r2SCAN+rVV10 predicts that InLa3O6 [No. 36] has a calculated widest gap near the Fermi level of 3.231 eV and a calculated gap between filled and empty levels of 3.231 eV.

r2SCAN+D3(BJ) gives N on the O site (NO) in CaFO [No. 12] (N doping level: 25%) (remark: doubtful) a calculated widest gap near the Fermi level of 1.647 eV.

DFT-HSE06 gives Mg3ZnO4 [Imm2] a calculated widest gap near the Fermi level of 3.909 eV and a calculated gap between filled and empty levels of 3.909 eV.

DFT-HSE06 gives Ge on the Si site (GeSi) in wurtzite-stannite Cu2S4SiZn (1 out of 4) a calculated widest gap near the Fermi level of 2.357 eV and a calculated gap between filled and empty levels of 2.357 eV. Experimentally, undoped Cu2S4SiZn (orthorhombic, wurtzite-derived, Pmn21) has a band gap of 3.25 eV.

MS1 gives As substituting for P in NaAlPO4F [C2/c] (1 in 4) a calculated widest gap near the Fermi level of 5.567 eV and a calculated gap between filled and empty levels of 5.567 eV.

DFT-r2SCAN gives Mg on the K site (MgK) in F5H4K [No. 15] (1 out of 4) a calculated widest gap near the Fermi level of 8.017 eV and a calculated gap between filled and empty levels of 0.000 eV.

HSEsol gives P on the N site (PN) in As2Ga4NSb [No. 82] (1 out of 4) a calculated widest gap near the Fermi level of 0.298 eV and a calculated gap between filled and empty levels of 0.298 eV.

DFT (LDA) gives Ca4GeN8Sn3 [No. 166] a calculated widest gap near the Fermi level of 1.259 eV and a calculated gap between filled and empty levels of 1.259 eV.

DFT-HSE06 predicts that Bi substituting for Ga in α-Ga2O3 [R-3c] (1 in 16) has a calculated widest gap near the Fermi level of 2.962 eV and a calculated gap between filled and empty levels of 2.962 eV. In the lab, undoped Ga2O3 (α, corundum, R-3c) shows a band gap of 5.1 eV.

DD-r2SCANH+SOC gives a neutral In-on-Al antisite defect (InAl) (site 2 of 5) in Al7As7InP [No. 8] (periodic cell with 32 atoms) a calculated widest gap near the Fermi level of 2.038 eV and a calculated gap between filled and empty levels of 2.038 eV.

DFT-HSE06 predicts that Mg substituting for In (site 1 of 8) in In2PAs [Cm] (1 in 16) has a calculated widest gap near the Fermi level of 0.824 eV and a calculated gap between filled and empty levels of 0.000 eV.

MGGAC gives K2Sb2SeTe3 [No. 1] a calculated widest gap near the Fermi level of 1.314 eV and a calculated gap between filled and empty levels of 1.314 eV.